DFT results

## amorphous InGaZnO4 generated with a cooling rate of 3 K/ps, O atom (bonded to 1 Ga and 2 Zn; 2.74 Å from the defect) at interstitial H (charge -1; as a hydroxyl; nearest metals Ga at 2.4 Å, Zn at 2.5 Å, Ga at 2.5 Å, Zn at 2.7 Å and Zn at 2.8 Å)
LAK on r2SCAN geometries results
remark: such values missed their lab check; a learned potential made the glass; it may ionize in a larger cell; metals trap two of the electrons, and in HSE06 such forms are almost never as stable as charge +1; includes a lasting rearrangement of the glass
¹⁷O C_Q: 4.53 MHz